Crystal; Symmetry; Functional; Formation enthalpy [eV atom⁻¹]
GeMn5O8; #5; r2SCAN; -1.93